B3LYP-D4/C-PCM with no outer waters gives the aqueous [Pd(OH)₄]²⁻ ion (square-planar geometry, singlet state) a Pd–OH bond length of 2.041 Å.